Computed values

When the aqueous conversion of [RuOF4(OH)]⁻ (octahedral, singlet) to [RuOF4(OH)]⁻ (octahedral, triplet) is calculated with ωB97M-V/SMD//B3LYP-D4 with 12 explicit outer waters and a learned potential's vibrations (remark: not checked against measurements; unsure by about 10 kJ/mol; a closed shell was kept, though an open one is lower), the standard Gibbs energy change at 25 °C is 27.0 kJ/mol. We ran ωB97M-V/C-PCM//B3LYP-D4 on the aqueous cleavage of the Si-Si bond of SiH(OSiH3)(SiH3)-SiH3 (a cluster model of silicon's native oxide) by HF2⁻ with NH4⁺ (3 extra explicit H2O, [preassociated etchant] = 1 M, associative mechanism) (remark: this method missed its lab check; B3LYP-D4 and ωB97M-V disagree, so the saddle may be misplaced) and found that its Gibbs energy barrier at 25 °C (largest rise from the reactants or any minimum reached first) is 87.9 kJ/mol and its log10 of the Eyring rate per bond in s⁻¹ (25 °C, 1 mol/L of preassociated etchant) is -2.6. When Al at the coincidence-site interface formed by joining Mo(110) to Ti(0001) (most stable interstitial site that displaces no host atom, one solute atom per 1.05 nm², matched at 15:14 surface cells, rotated by 0.4°, Ti strained by 1.4% and -0.6%) is calculated with DFT-r2SCAN (remark: not checked against measurements; an idealized interface, with no sites tried inside the Ti; the partner has distorted; a lower, rearranged form isn't counted; may depend strongly on the coverage), the segregation energy from a substitutional site in bulk Mo (negative if bound) is -0.55 eV. When the reaction Zr(OCH3)3* + F* + Si(CH3)3(OCH3)(g) → Zr(OCH3)4* + SiF(CH3)3(g) at a top Zr atom (originally bonded to 6 F) on β-phase ZrF₄(1̄11) (periodic surface cell, 1.80 nm² in area) is calculated with rev-vdW-DF2//r²SCAN+rVV10 (remark: not checked against measurements; a state may be metastable), the reaction energy of the ligand's uptake is -0.06 eV. We ran DFT-HSE06 on a Nb(In) center in In₃AlAs₄ in P4̄3m (chemically ordered alloy) and found that its zero phonon line (hole capture at charge 0) is 0.54 eV, its relaxation energy (hole capture at charge 0) is 0.12 eV, its emission peak if radiative (hole capture at charge 0) is 0.42 eV and its emission width at 300 K (hole capture at charge 0) is 0.18 eV. When an O atom (neighbours Ga at 1.92 Å (which has 4 O), In at 2.12 Å (5 O), Zn at 2.19 Å (4 O), In at 2.29 Å (4 O); 2.54 Å from the defect) at an O vacancy holding one H (charge -1; as H on metal; the missing O was bonded to 3 In and 1 Zn; nearest metals In at 1.7 Å, Zn at 1.7 Å, In at 2.1 Å, In at 2.5 Å and Ga at 3.6 Å) in a-InGaZnO₄ is calculated with r²SCAN ΔSCF (remark: not checked against measurements; a learned potential made the glass; it may ionize in a larger cell; metals trap two of the electrons, and in HSE06 such forms are almost never as stable as charge +1; without the cell's charged background, about 0.2 eV higher per unit of positive charge), the core-level O 1s binding-energy shift (relative to its element's mean in the defect-free film) is 0.20 eV. When gaseous RhMeF2 (name: difluoro(methyl)rhodium) is calculated with G0W0@ωB97X-D3(BJ)//ωB97X-D3(BJ) (remark: not checked against measurements), the binding energy of occupied level 19 (counted from the highest, with levels of like energy grouped) is 23.2 eV, the binding energy of occupied level 20 (counted from the highest, with levels of like energy grouped) is 35.0 eV and the binding energy of occupied level 21 (counted from the highest, with levels of like energy grouped) is 35.6 eV. When a single manganese adatom at an A-type step, with its square microfacet, on Ag(111) is calculated with transition-state theory on PBEsol with r²SCAN+rVV10's prefactor (remark: the same calculation in r2SCAN+rVV10 missed its lab check on barriers; the adatom is metastable, as it's lower once it enters or rearranges the surface), the rate per path of hopping along the step's foot (25 °C) is 2.4e+06 s⁻¹, the rate per path of hopping along the step's foot (100 °C) is 4.2e+07 s⁻¹, the rate per path of hopping along the step's foot (250 °C) is 1.1e+09 s⁻¹ and the rate per path of hopping along the step's foot (400 °C) is 6.6e+09 s⁻¹. We ran harmonic transition-state theory on optB88-vdW//rev-vdW-DF2 on the reaction HfH(cyclo[CCHCHCHCH])* → Hf(cyclo[CCHCHCHCH])* + H* on Hf/N-terminated HfN(100) (remark: the same calculation in rev-vdW-DF2 missed its lab check on barriers) and found that its log10 of the forward rate constant in s⁻¹ (200 °C) is -0.2, its log10 of the forward rate constant in s⁻¹ (300 °C) is 2.2, its log10 of the forward rate constant in s⁻¹ (400 °C) is 3.9 and its log10 of the backward rate constant in s⁻¹ (300 °C, per site at unit coverages) is 9.7. We ran rev-vdW-DF2 on the band of the Si-O stretch of OH bonded to Ru and Si (one mode per cell) at the reacting site after the step O-H* + Ru(EtCp)(dmpd) → O-Ru(dmpd)* + EtCpH (dmpd = 2,4-dimethylpentadienyl) on α-cristobalite SiO₂(101) surface with 4.9 single silanol groups per nm² (computational cell 1.6 nm² in area) (remark: not checked against measurements; the product may have lower forms) and found that its infrared intensity (per cell, field normal to the surface) is 35 km/mol. We ran r²SCAN+rVV10 on the reaction 1/2 N2(g) → N(surface) on Si(100) slab with N surface coverage of 6.8 atoms per square nanometre, built from the bare p(2×2) surface with buckled dimers (periodic surface cell, 1.18 nm² in area) (remark: this method missed its lab check on metals; a rebuilt layer, which a real surface needn't reach) and found that its mean reaction energy (from zero up to this coverage) is -1.41 eV and its mean reaction energy (from 3.4 per nm² up to this coverage) is -1.37 eV. When bulk diffusion of O in Ru is calculated with DFT-PBEsol (remark: the same calculation in r2SCAN missed its lab check), the energy of the substitutional O above the most stable state of O there is 0.32 eV and the energy of the interstitial O above the most stable state of O there is 0.00 eV. When a Co atom (in C5H5Co; bonded to 5 C, and to 3 Rh of the surface) of the adsorbed product of the step Co(C5H5)(CO)* → Co(C5H5)* + CO* (earlier: CoCp(CO)2 dissociates at its bond to CO) on bare (111)-oriented rhodium surface (θ = 1.01 nm⁻²) is calculated with PBEsol ΔSCF on r²SCAN+rVV10 geometries (remark: not checked against measurements; may be in another magnetic state; the product may have lower forms; less sure for a transition metal in a compound), the core-level Co 2p3/2 binding-energy shift (relative to Co bonded to 7 C in gaseous CoCp(CO)2, after adding the adsorbate-free surface's work function) is -2.79 eV. We ran DFT-r2SCAN on a freestanding 0.71 nm (0001) film of tungsten carbide (WC) in P6̄m2 (5-atomic-layer slab, W termination on both surfaces, ordered N overlayer adsorbed on the upper one at a coverage of 6.8 atoms/nm², 300 K, current ∥ [11̄00]) (remark: not checked against measurements) and found that its ballistic conductance per width (Fermi level shifted by -0.2 eV) is 6.29 G₀/nm, its ballistic conductance per width (Fermi level shifted by -0.1 eV) is 6.47 G₀/nm, its ballistic conductance per width (Fermi level shifted by +0.1 eV) is 5.14 G₀/nm and its ballistic conductance per width (Fermi level shifted by +0.2 eV) is 3.97 G₀/nm. When a recoiling Sb atom in Sb2Te3 (tetradymite structure, bonded to 6 Te, 140-atom cell at 0 K, at r2SCAN+rVV10's lattice, kicked along [-0.49 -0.51 1 -0.26], 24° from pointing at a bonded neighbour, on a line that passes 1.3 Å from the Te atom 2.9 Å ahead, one trajectory after a recoil of 13.1 eV) is calculated with r²SCAN molecular dynamics, the potential energy over the perfect crystal's (at 78.09 fs) is 7.05 eV, the potential energy over the perfect crystal's (at 113.96 fs) is 7.17 eV, the potential energy over the perfect crystal's (at 172.74 fs) is 7.88 eV, the potential energy over the perfect crystal's (at 261.74 fs) is 8.90 eV, the potential energy over the perfect crystal's (at 389.24 fs) is 8.16 eV and the potential energy over the perfect crystal's (at 576.74 fs) is 6.77 eV. When an O atom (bonded to 2 Ga and 1 Zn; 3.24 Å from the defect) at interstitial H (charge -1; as H on metal; nearest metals Zn at 1.6 Å, Zn at 1.7 Å, Ga at 2.8 Å, Ga at 3.3 Å and Zn at 3.4 Å) in amorphous Ga-Zn oxide (Ga:Zn = 1:1) is calculated with LAK on r²SCAN geometries (remark: such values missed their lab check; a learned potential made the glass; usually not the lowest form at this charge; includes a lasting rearrangement of the glass), the quadrupole coupling C_Q of ¹⁷O is 4.57 MHz. We ran r²SCAN+rVV10 on GaN(101̄0) terminated by one OH per top Ga and one H per top N (periodic surface cell, 0.99 nm² in area) and found that its highest occupied level of the slab's upper half (relative to vacuum) is -6.52 eV and its lowest unoccupied level of the slab's upper half (relative to vacuum) is -3.60 eV. When an O atom (neighbours Ga at 1.87 Å (which has 4 O), In at 2.14 Å (4 O), In at 2.15 Å (5 O); 3.89 Å from the defect) at interstitial H (charge -1; as H on metal; nearest metals In at 1.8 Å, In at 2.3 Å, Ga at 2.4 Å, Ga at 2.7 Å and Ga at 3.1 Å) in In-Ga-Zn oxide (amorphous, 1:3:2 metal atomic ratio) is calculated with LAK on r²SCAN geometries (remark: such values missed their lab check; a learned potential made the glass; usually not the lowest form at this charge; includes a lasting rearrangement of the glass), the quadrupole coupling C_Q of ¹⁷O is 4.71 MHz and the field-gradient asymmetry η is 0.25. When monolayer MoTe₂ with an adsorbed Ti_5 cluster (lowest-energy isomer identified, without surface reaction) is calculated with rev-vdW-DF2 (remark: the same calculation in r2SCAN+rVV10 missed its lab check; rests on an intact structure that is metastable against reacting with the surface), the energy to detach one atom as an isolated adatom is 2.35 eV. We ran ωB97X-D3(BJ) on the gas-phase reaction Ga(OH)F₂ + H₂O → Ga(OH)₂F + HF and found that its Ga-F distance (reacting bond in the first reactant) is 1.73 Å, its Ga-F Mayer bond order (reacting bond in the first reactant) is 1.04, its Hirshfeld charge on the Ga in the first reactant is 0.78 e, its H-O distance (reacting bond in the second reactant) is 0.96 Å and its H-O Mayer bond order (reacting bond in the second reactant) is 1.00. We ran DFT-r2SCAN on the recoil ejection of SiH from the surface of 4H-SiC(0001), with one H on each top Si atom (kick 25° from the outward normal at a random open azimuth to the group SiH as a whole, which has 3 Si-C bonds to the surface and whose Si lies 1.49 Å below the highest atom, 0.98 nm² cell at 0 K) (remark: not checked against measurements) and found that its frozen-atom removal energy (to take neutral SiH far away with every atom frozen) is 10.27 eV. We ran DFT-PBEsol on the band of the in-plane vibration of H bonded to three Mo (mixed with the up-and-down vibration of H bonded to three Mo; the higher in wavenumber of 2 such; one mode per cell) at the reacting site after the step SiHMe3 → SiMe3* + H* on Mo(110) with no preadsorbed species (computational cell 1.1 nm² in area) (remark: not checked against measurements; the product may have lower forms) and found that its infrared intensity (per cell, field normal to the surface) is 0.7 km/mol. We ran HISS on a V(O)-Ca(Ga) pair in monoclinic gallium oxide (Ga site: 4-fold O coordination, mean distance 1.84 Å, O site: 3-fold Ga coordination, mean distance 1.91 Å, net moment 2 μB (q = +3) and 1 μB (q = +2)) (remark: such values missed their lab check) and found that its relaxation energy (charge +3, from the geometry of charge +2) is 1.43 eV, its Huang Rhys factor (charge +3, from the geometry of charge +2) is 40, its effective phonon energy (charge +3, along the +3/+2 configuration coordinate) is 31 meV, its relaxation energy (charge +2, from the geometry of charge +3) is 1.58 eV, its Huang Rhys factor (charge +2, from the geometry of charge +3) is 38 and its effective phonon energy (charge +2, along the +3/+2 configuration coordinate) is 37 meV. We ran r²SCAN+rVV10 on single Ca atom on suspended single-layer GaS with one V_S in the top face (as adsorbed, incident from above) (remark: this method missed its lab check) and found that its height above the sheet's mid-plane is 3.53 Å. When an In atom (bonded to 6 O at 2.09 to 2.50 Å) in In-Zn-O in the amorphous phase (In:Zn at. ratio 5:1) (sample 6, generated by quenching, no defect introduced) is calculated with DFT-r2SCAN (remark: such values missed their lab check, which had only other elements; a learned potential made the glass), the quadrupole coupling C_Q of ¹¹⁵In is -241 MHz and the field-gradient asymmetry η is 0.60. When amorphous W₃₀Si₄₅N₂₅ (a-W₃₀Si₄₅N₂₅) (from a melt-quench simulation) is calculated with DFT-PBEsol (remark: not fully relaxed; a learned potential made the glass), the typical distance from N to the nearest N is 2.68 Å, the typical distance from N to the nearest W is 2.09 Å, the typical distance from N to the nearest Si is 1.76 Å, the typical distance from W to the nearest W is 2.74 Å, the typical distance from W to the nearest Si is 2.48 Å and the typical distance from Si to the nearest Si is 2.48 Å. We ran PBE0-D3(BJ)//ωB97X-D3(BJ) on the gas-phase ion-pair formation e⁻ + MoOCl(NMe2) → MoOCl⁻ + NMe2⁺ (rearranged) + e⁻ (remark: not checked against measurements; a ground state's spin is unsure) and found that its thermochemical threshold energy at 0 K is 7.87 eV. We ran DFT-r2SCAN on an In atom (bonded to 6 O; 3.03 Å from the defect) at an O vacancy with one H 2.7 Å away (charge -1; as H on metal; the missing O was bonded to 1 In, 1 Ga and 1 Zn; the metals nearest to the vacant site are Ga at 1.6 Å, Zn at 1.7 Å, In at 2.3 Å, Zn at 3.2 Å and Zn at 3.7 Å) in In-Ga-Zn oxide (amorphous, 5:1:6 metal atomic ratio) (remark: such values missed their lab check, which had only other elements; a learned potential made the glass; it may ionize in a larger cell; metals trap two of the electrons, and in HSE06 such forms are almost never as stable as charge +1; the sign means little, as η is near 1) and found that its quadrupole coupling C_Q of ¹¹⁵In is -144 MHz and its field-gradient asymmetry η is 0.93. We ran DFT-r2SCAN on the 96 O atoms in In-Zn-O in the amorphous phase (In:Zn at. ratio 2:1) (sample 7, generated by quenching, no defect introduced) (remark: not checked against measurements; a learned potential made the glass) and found that its mean initial-state O 1s binding-energy shift (of the 5 bonded to 2 In and 1 Zn, relative to the mean of all) is -0.02 eV, its mean initial-state O 1s binding-energy shift (of the 26 bonded to 2 In and 2 Zn, relative to the mean of all) is 0.04 eV, its mean initial-state O 1s binding-energy shift (of the 13 bonded to 3 In, relative to the mean of all) is -0.19 eV, its mean initial-state O 1s binding-energy shift (of the 29 bonded to 3 In and 1 Zn, relative to the mean of all) is -0.02 eV, its mean initial-state O 1s binding-energy shift (of the 16 bonded to 4 In, relative to the mean of all) is 0.15 eV and its mean initial-state O 1s binding-energy shift (of the 5 bonded to 1 In and 3 Zn, relative to the mean of all) is 0.01 eV. We ran rev-vdW-DF2 on r²SCAN+rVV10 geometries on one H2O molecule in MgSiO₃ (amorphous) (at one cell's bottleneck, in a ring of 2 Mg, 5 Si and 7 O atoms, centred 1.75 Å from the nearest atom of the undisturbed glass, closest contact H to O 1.85 Å) (remark: not checked against measurements; a learned potential made the glass; for the intact gas, which may also react with the glass; one of the path's saddles is unconfirmed, so the barrier may be too low; a lower path may be missing) and found that its barrier to permeation (highest point of the easiest path through the glass, relative to the free gas) is 1.42 eV and its barrier to diffusion (highest point of the easiest path through the glass, relative to the lowest site) is 2.14 eV. When a Co(Ge) center in rutile germanium dioxide (total spin moment of 1 μB in the 0 charge state and 0 μB in the -1 charge state) is calculated with DFT-HSE06 (remark: such barriers missed their lab check, and real ones can be far lower), the classical capture barrier from the configuration-coordinate curves (electron capture at charge 0) is 1.19 eV, the Marcus capture barrier (electron capture at charge 0) is 1.27 eV, the classical capture barrier from the configuration-coordinate curves (hole capture at charge -1) is 0.07 eV and the Marcus capture barrier (hole capture at charge -1) is 0.07 eV. We ran transition-state theory on rev-vdW-DF2//r²SCAN+rVV10 on the reaction N2H4(g) → N2H3* + H* (dissociative adsorption; N2H3 goes to the In atom and H to the N atom) at two bonded surface atoms (bare In and bare N) on clean InN (112̄0) facet (slab model with a 1.40 nm² lateral cell) (remark: r2SCAN+rVV10 missed its lab check on barriers; a higher saddle may lie on the way) and found that its log10 of the rate of crossing the barrier in s⁻¹ (from the gas at 1 Torr, per free site, 700 °C) is 4.8, its log10 of the rate constant of crossing the barrier in s⁻¹ (from the adsorbed state, 400 °C) is 5.0, its log10 of the rate constant of crossing the barrier in s⁻¹ (from the adsorbed state, 550 °C) is 6.6 and its log10 of the rate constant of crossing the barrier in s⁻¹ (from the adsorbed state, 700 °C) is 7.7.